First-principles data

* TMS-functionalized α-cristobalite SiO$_2$(101) with 2.4 O-TMS and 2.4 OH per nm², N atom (in C2H6N; bonded to 2 C, and to Si of the surface) of reacted Sn(NMe2)4 (split into C4H12N2Sn (with no bond to the surface), C2H6N (on Si) and C3H9N (with CH3 from the slab, with no bond to the surface)), coverage 0.61 × 10¹⁴ cm⁻²: HSE06 ΔSCF on r2SCAN+rVV10 geometries (remark: its lab check passed, but had no case like this; one of several forms of this termination; other products may be lower) N 1s core-level binding energy (CLBE, from the surface's pre-adsorption vacuum level, aligned to one measured peak) 402.83 eV
* hydrogenated amorphous SiC with 42 atomic percent hydrogen (simulated as Si$_{40}$C$_{44}$H$_{60}$), reaction Si-H + HF → Si-F + H2 of one molecule with one Si-H bond, 3-bond average, typical sites: rev-vdW-DF2 on r2SCAN+rVV10 geometries (remark: the same calculation in r2SCAN+rVV10 missed its lab check on reaction energies; the glass is a bond-switching model) reaction energy E$_{rxn}$ (w.r.t. the isolated molecule and bare glass, by-product outgassed, negative if downhill) -1.23 eV
* amorphous oxide with a metal composition of In:Ga:Zn = 1:1:4, O atom (bonded to 2 Ga and 2 Zn; 3.98 Å from the defect) at interstitial H (charge -1; as a hydroxyl; nearest metals Zn at 2.5 Å, In at 2.5 Å, Zn at 2.6 Å, Zn at 2.6 Å and In at 2.7 Å): HSE06 on r2SCAN geometries (remark: such values missed their lab check; a learned potential made the glass; it may ionize in a larger cell; metals trap two of the electrons, and in HSE06 such forms are almost never as stable as charge +1; includes a lasting rearrangement of the glass) ¹⁷O quadrupolar coupling constant C_Q -2.85 MHz
* GaN(0001) slab with its topmost Ga atoms present as 75% Ga–NH$_2$ and 25% Ga–NH$_3$, band of the antisymmetric N-H stretch of weakly hydrogen-bonded NH2 bonded to Ga (the lower in wavenumber of 2 such; 3 modes per cell), cell area 1.0 nm²: PBEsol (remark: not checked against measurements; the slab has an unscreened polarization field) infrared band strength per cell for out-of-plane polarisation 0.0 km/mol
* bixbyite In2O3 in Ia-3, vacancy of O next to interstitial H, charge +1, atom: O with 4 In at 2.11 to 2.28 Å, 2.7 Å from the defect: PBEsol ΔSCF on r2SCAN geometries (remark: such values missed their lab check; the H fills the vacancy) ΔE$_B$(O 1s) relative to the perfect crystal 0.59 eV
* amorphous oxide with a metal composition of In:Ga:Zn = 1:3:2, O atom (neighbours Ga at 1.82 Å (which has 3 O), Ga at 1.88 Å (5 O), Zn at 2.22 Å (5 O); 3.01 Å from the defect) at an O vacancy (charge +1; the missing O was bonded to 1 In and 2 Ga; nearest metals Ga at 1.8 Å, Ga at 1.9 Å, In at 2.7 Å, Zn at 3.4 Å and In at 3.5 Å): r2SCAN (remark: a learned potential made the glass; this form is never the stable one in HSE06) l = 0 component of the spin population in the atom's PAW augmentation sphere 0.007 electrons, atomic p spin population (PAW sphere) 0.061 electrons
* clean tungsten (110) versus OH-terminated amorphous SiO$_2$ (4.1 OH/nm²), initial uptake of bis(diethylamino)silane after the inhibitor aniline (100 Pa; a full layer wherever it stays), precursor partial pressure 10 Pa: transition-state theory on optB88-vdW//r2SCAN+rVV10 (no better than guessing on published processes) (remark: r2SCAN+rVV10 missed its lab check on sticking probabilities; first steps on ideal surfaces, not a film's selectivity; one patch of a glass that a learned potential made; the reference surface relaxed to a lower form; the slab has a lower form; this approach missed its lab check on selectivity; uptake on W(110) may be too high) log10 of the uptake selectivity for W(110) over SiO$_2$ (ratio of rates) at 150 °C 0.0, log10 of the uptake selectivity for W(110) over SiO$_2$ (ratio of rates) at 250 °C 0.0, log10 of the uptake selectivity for W(110) over SiO$_2$ (ratio of rates) at 350 °C 0.3
* SiHBr$_3$* → SiHBr$_2$* + Br* on the Si-terminated tetragonal MoSi$_2$(112) surface: harmonic transition-state theory on r2SCAN+rVV10//rev-vdW-DF2 (remark: the same calculation in rev-vdW-DF2 missed its lab check on barriers) log10 of the rate constant of the forward reaction in s⁻¹ at 200 °C 8.0, log10 of the rate constant of the forward reaction in s⁻¹ at 300 °C 8.8, log10 of the rate constant of the forward reaction in s⁻¹ at 400 °C 9.3, log10(k$_{rev}$/s⁻¹) at 300 °C, per site at unit coverages -5.0, reactive sticking coefficient at 300 °C (log10) -3.8
* rhombohedral YOF, sulfur substituting for oxygen ($\mathrm{S_{O}}$): r2SCAN with HSE06 band edges (remark: the host's gap may be too narrow; the carriers probably lie mostly on the host's atoms) ε(0/2+) − E$_v$ 1.86 eV, E$_c$ − ε(0/2+) 4.78 eV
* gaseous ZrCp(OH)3⁺, doublet, cation of: (cyclopentadienyl)trihydroxozirconium: ωB97X-D3(BJ) lowest net Hirshfeld spin on a coordinated OH group 0.00, max Hirshfeld ρ$_{spin}$ (one OH ligand) 0.06
* gas-phase reaction TaI$_2$⁻ → TaI + I⁻: ωB97M-V//ωB97X-D3(BJ) (remark: not checked against measurements; a ground state's spin is unsure) fragmentation energy at 0 K 2.98 eV
* wurtzite ZnO in P63mc, Co on Zn's site, in its lowest form at each charge: DD-r2SCAN (remark: not checked against measurements) lowest principal elastic dipole moment at charge 0 (positive sign: defect expands the lattice) 0.3 eV, middle principal value of the elastic dipole tensor P$_{ij}$ at q = 0 (positive = expands the crystal) 0.5 eV, elastic dipole tensor, max. principal value (q = 0, > 0 for expansion) 0.5 eV
* tetragonal P42/nmc ZrO$_2$ with Nd substituting 6.25% of the cation sites and charge-compensating vacancies on 1.56% of the O sites, σ = 0, single SQS configuration, Zr$_{30}$Nd$_2$O$_{63}$: LDA (remark: the same calculation in r2SCAN+rVV10 missed its lab check; the cell is held, and may deform if free) average low-frequency dielectric constant at constant strain 37.2, minimum principal value of the static relative permittivity tensor at fixed strain 28.7, intermediate principal low-frequency dielectric constant at constant strain, ionic plus electronic 34.7, largest principal static relative permittivity ε^S 48.3
* Cu in No. 225, zirconium on a copper site at a coherent twin boundary (CTB) on (111): PBEsol on r2SCAN geometries (remark: not checked against measurements) E$_{seg}$ at the site nearest the fault plane, negative for binding 0.005 eV, segregation energy at the lowest-energy site near the fault (negative = bound) -0.022 eV
* reaction CO2* → CO* + O* on Si-terminated CoSi2(111) precovered with 3.6 CO per nm², surface cell area 1.12 nm²: harmonic transition-state theory on r2SCAN+rVV10//rev-vdW-DF2 (remark: the same calculation in rev-vdW-DF2 missed its lab check on clean surfaces' barriers; any barrier to entering the layer is left out) log10 of the reactive sticking probability at 300 °C, assuming no blocking by the layer -1.4
* gas-phase oxidative addition of SiH$_2$Cl$_2$ to Co(CO)$_2$(NO) to form CoH(SiHCl$_2$)(CO)$_2$(NO): r2SCAN-D4//ωB97X-D3(BJ) (remark: the same calculation in ωB97M-V missed its lab check on transition metals' reaction enthalpies; spin-contaminated; the bond is only partly broken in the product) H(products) − H(reactants) at 298 K -92.9 kJ/mol
* amorphous oxide with a metal composition of In:Ga:Zn = 1:3:6, In atom (bonded to 5 O; 3.12 Å from the defect) at an O vacancy holding two H (charge 0; as two H on metals; the missing O was bonded to 1 In, 1 Ga and 1 Zn; nearest metals Ga at 2.2 Å, Zn at 2.2 Å, In at 2.3 Å, Zn at 3.3 Å and Zn at 3.5 Å): LAK on r2SCAN geometries (remark: such values missed their lab check, which had only other elements; a learned potential made the glass) ¹¹⁵In NMR quadrupolar coupling parameter C_Q 271 MHz
* a 4-atom In cluster on bare NiSi(010), in the setting Pnma, whose b is the shortest axis: r2SCAN+rVV10 (remark: the thin slab distorts; the surface is metastable, as it has a lower form; this method missed its lab check; reactions weren't searched for, so a lower one may exist) energy of the surface-bond-breaking configuration relative to the lowest-energy intact configuration 0.03 eV
* NHN* → N$_2$* + H* on Ru(0001): harmonic transition-state theory on r2SCAN+rVV10//rev-vdW-DF2 (remark: the same calculation in rev-vdW-DF2 missed its lab check on barriers) log10 of the rate constant of the forward reaction in s⁻¹ at 200 °C 4.9, log10 of the rate constant of the forward reaction in s⁻¹ at 300 °C 6.5, log10 of the rate constant of the forward reaction in s⁻¹ at 400 °C 7.6, log10(k$_{rev}$/s⁻¹) at 300 °C, per site at unit coverages -2.6
* monolayer BN on a polar monolayer of α-In2Se3-type Ga2Se3, √7×√7 on √3×√3 cells, rotated by 11°, the polar layer strained to fit, the polar layer's dipole away from BN, which lies on its sixfold side: HSE06 on r2SCAN+rVV10 geometries (remark: not checked against measurements) calculated VBM–CBM gap 1.80 eV
* one Al atom filling a single W vacancy 5.1 Å beneath the Si-terminated (112) facet of tetragonal-phase WSi$_2$: r2SCAN+rVV10 on rescaled rev-vdW-DF2 geometries (remark: the same calculation in rev-vdW-DF2 missed its lab check on pure metals) Al_W defect formation energy with chemical potentials from solid Al and solid W 2.46 eV
* the gas-phase ion-pair formation e⁻ + IrI(CO)2 → Ir(CO)2⁺ + I⁻ + e⁻: r2SCAN-D4//ωB97X-D3(BJ) (remark: not checked against measurements; a ground state's spin is unsure) thermochemical onset at 0 K 8.54 eV
* Mo(110), with half a layer of O in threefold hollows (2×1), C atom (in C11H13Hf; bonded to H, 2 C and Hf; one of 10 alike) of reacted HfCp2Me2 (split into C11H13Hf (on O) and CH3 (on Mo)), coverage 0.89 per nm²: r2SCAN on r2SCAN+rVV10 geometries (remark: other products may be lower) Bader effective charge of carbon in the ground state -0.14 e, Bader atomic charge q(C) in the core-hole final state, hole charge counted -1.27 e, adsorbate Bader electron gain in the core-hole state (overstates charge transfer) 0.50, full span of initial-state C 1s XPS shifts within the set of like atoms (highest − lowest) 0.17 eV
* amorphous InGaZnO4 (cooled at 270 K/ps), O atom (neighbours Ga at 1.91 Å (which has 3 O), Zn at 1.99 Å (4 O), Zn at 2.06 Å (5 O), Zn at 2.12 Å (5 O); 2.01 Å from the defect) at an O vacancy (charge +1; the missing O was bonded to 2 In and 1 Ga; nearest metals Ga at 1.3 Å, In at 2.3 Å, In at 3.0 Å, Zn at 3.1 Å and Zn at 3.6 Å): r2SCAN (remark: not checked against measurements; a learned potential made the glass; it may ionize in a larger cell; this form is never the stable one in HSE06) ¹⁷O isotropic hfcc -71.0 MHz, smallest-magnitude principal value of the ¹⁷O hyperfine tensor -58.0 MHz, ¹⁷O hyperfine tensor eigenvalue of second-largest magnitude -59.0 MHz, principal ¹⁷O HFCC (largest in magnitude) -95.0 MHz
* dissociative electron capture by BiI to give Bi + I⁻ in the gas phase: ωB97M-V//ωB97X-D3(BJ) (remark: not checked against measurements) thermochemical onset at 0 K -0.86 eV
* surface reaction Si$_3$H$_8$* + I* → SiH$_3$SiH$_2$SiH$_2$* + HI* on the Si-terminated TaSi$_2$(10$\bar{1}$2) surface: optB88-vdW//rev-vdW-DF2 (remark: not checked against measurements; the surface itself rearranges) reaction energy E$_{rxn}$, non-interacting separate adsorbates 0.78 eV
* [WO(C$_6$H$_4$O$_2$)(OH)$_2$(H$_2$O)](aq) + C$_6$H$_6$O$_2$ ⇌ [WO(C$_6$H$_4$O$_2$)(C$_6$H$_5$O$_2$)(OH)](aq) + 2 H$_2$O, ligand, in any protonation state: catecholate: r2SCAN-D4/SMD//B3LYP-D4 with 12 explicit outer waters (remark: not checked against measurements, and ωB97M-V/SMD's mean absolute error on binding constants is 1.8 log units) log K$_{eq}$ at 25 °C 0.6
* Ge in Fd-3m, Ga on Ge's site at the 90° Shockley partial, Burgers vector 1/6⟨112⟩, line along ⟨110⟩, glide plane (111), core structure: glide set, with the double-period reconstruction, one defect per 16.1 Å of line: r2SCAN (remark: this method missed its lab check in Si) dislocation binding energy of the defect with charge -1, positive if attractive 0.24 eV
* Al(Me-amd)I adsorbed on Al/Ir-terminated IrAl(110), Me-amd: N,N'-dimethylacetamidinate: rev-vdW-DF2 (remark: this method missed its lab check; some starts fell apart, so it may be short-lived) ΔE$_f$ (vs. Al(s), CH$_4$(g), NH$_3$(g), HI(g), H$_2$(g)) -0.23 eV
* the gas-phase abstraction GeCl2 + CH3 → GeCl + CH3Cl: PW6B95-D3(BJ) on a saddle from the learned potential OrbMol-v2 (remark: not checked against measurements; DFT didn't confirm this saddle) doublet transition-state energy without ZPE, relative to the free reactants 66.0 kJ/mol
* the gas-phase dissociation BH(OH)⁺ → BH + OH⁺: ωB97M-V//ωB97X-D3(BJ) (remark: not checked against measurements) fragmentation energy at 0 K 11.68 eV
* β-Si3N4 in P63/m, Si on N's site next to interstitial O, charge 0, spin 1/2, on the N site with 3 Si at a mean 1.74 Å, about C1 symmetry, nucleus: Si with 1 N at 2.07 Å and 1 Si at 2.27 Å, part of the defect and with the most spin: r2SCAN on HSE06 geometries (remark: this charge is never the stable one; the isotropic part lacks core polarization) isotropic hyperfine interaction with the ²⁹Si nucleus -27.6 MHz, ²⁹Si anisotropic HFCC A$_{aniso}$ (A∥ = A$_{iso}$ + 2A_aniso) -86.4 MHz